Calculated properties

r²SCAN with HSE06 band edges run on α-quartz GeO2 (space group P3121), Sb on Ge's site finished: transition level above valence band (+1/0) = 3.81 eV, transition level below conduction band (+1/0) = 1.66 eV, transition level above valence band (0/-1) = 3.83 eV, transition level below conduction band (0/-1) = 1.64 eV
hybrid DFT (HSE06) run on Ca2Mg(PO4)2·2H2O (space group #2), interstitial O finished: transition level above valence band (+1/0) = 0.79 eV, transition level below conduction band (+1/0) = 6.69 eV, transition level above valence band (0/-2) = 3.56 eV, transition level below conduction band (0/-2) = 3.92 eV
hybrid DFT (HSE06) run on AsO2 (space group Pnma), Cl on O's site, site 4c at 0.25 0.25 0.06 finished: transition level above valence band (+1/-1) = 3.19 eV, transition level below conduction band (+1/-1) = 2.34 eV
DD-RSH-CAM run on AgGaSiSe4 (space group #82), N at the Se position finished: transition level above valence band (0/-1) = 0.54 eV, transition level below conduction band (0/-1) = 2.56 eV
hybrid DFT (HSE06) run on α-quartz SiO2 (space group P3221), C on O's site next to interstitial Li finished: transition level above valence band (0/-1) = 4.33 eV, transition level below conduction band (0/-1) = 3.45 eV
DD-RSH-CAM run on Pb4O(BO3)(PO4) (space group #14), vacant B site finished: transition level above valence band (+1/-3) = 2.15 eV, transition level below conduction band (+1/-3) = 2.66 eV
hybrid DFT (HSE06) run on Cu2CdGeTe2Se2 (space group C2), Al on Ge's site finished: transition level above valence band (0/-1) = 0.04 eV, transition level below conduction band (0/-1) = 0.75 eV
r²SCAN with HSE06 band edges run on Cd2GeSiP4 (space group #82), vacant Cd site, crystallographic site 2c, frac. coords. [0, 0.5, 0.25] (remark: further charges may be stable) finished: transition level above valence band (+4/+2) = 0.04 eV, transition level below conduction band (+4/+2) = 2.05 eV, transition level above valence band (+2/-2) = 0.39 eV, transition level below conduction band (+2/-2) = 1.70 eV
DFT (r2SCAN) run on diamond cubic Si (space group Fd-3m), Ge on Si's site next to interstitial C finished: transition level above valence band (+1/0) = 0.13 eV, transition level above valence band (0/-1) = 0.71 eV
hybrid DFT (HSE06) run on ErPO4 (erbium(III) phosphate) (space group #141), S at the O position (remark: further charges may be stable; 4f levels left out) finished: transition level above valence band (+4/+2) = 0.03 eV, transition level below conduction band (+4/+2) = 8.05 eV, transition level above valence band (+2/0) = 1.63 eV, transition level below conduction band (+2/0) = 6.46 eV, transition level above valence band (0/-2) = 6.31 eV, transition level below conduction band (0/-2) = 1.78 eV
DD-RSH-CAM run on LiNbO2 (lithium niobite) (space group #160), vacant O site, site 3a: 0 0 0.59 finished: transition level above valence band (0/-1) = 1.85 eV, transition level below conduction band (0/-1) = 0.78 eV, transition level above valence band (-1/-2) = 2.41 eV, transition level below conduction band (-1/-2) = 0.23 eV
hybrid DFT (HSE06) run on ordered Hf0.5Ti0.5O2 (space group #88), Al at the Hf position (remark: further charges may be stable) finished: transition level above valence band (+1/-1) = 0.92 eV, transition level below conduction band (+1/-1) = 4.05 eV